Calculated properties

According to TM, a neutral Ge vacancy defect (site 2 of 2) in monoclinic GeSiC3 (#8) (50-atom host supercell) has a mean density of states in a window of roughly ±0.4 eV centred on EF of 0.125 states/eV per atom.